DFT results

With DFT-PBEsol, we obtain for the (112) surface of ZrTiSi (I4/mmm) a work function of 4.2 eV.